Calculated properties

- CdAl2GeN4 (I-42m): N12 bulk modulus 186 GPa
- Sc3RhZn2 (P4/mmm): r2SCAN meta-GGA bulk modulus 98 GPa
- In7NP6 (R3m): SevenNet-l3i5 (machine-learned potential) bulk modulus 63 GPa
- MgY2Ag (P4/mmm): MACE-MPA-0 (machine-learned potential) bulk modulus 50 GPa